{"formula": "C28H22Br4O4", "sg": "#2", "xc": "r2SCAN+rVV10", "distance to the next valence band [eV]": 0.27}
{"formula": "C7H11NO3S", "sg": "#9", "xc": "r2SCAN+rVV10", "distance to the next valence band [eV]": 0.03}
{"formula": "C20H20Br4I2N4", "sg": "#2", "xc": "r2SCAN+rVV10", "distance to the next valence band [eV]": 0.24}
{"formula": "NbOBr3", "sg": "P-421m", "xc": "r2SCAN+rVV10", "distance to the next valence band [eV]": 0.00}
{"formula": "KNaMgO2", "sg": "C2/c", "xc": "r²SCAN", "distance to the next valence band [eV]": 0.02}
{"formula": "NaLiPbO3", "sg": "#12", "xc": "r²SCAN", "distance to the next valence band [eV]": 0.00}
{"formula": "HgAs", "sg": "#166", "xc": "r2SCAN+rVV10", "distance to the next valence band [eV]": 0.56}
{"formula": "Li2Hg2TeO6", "sg": "C2/m", "xc": "r²SCAN", "distance to the next valence band [eV]": 0.05}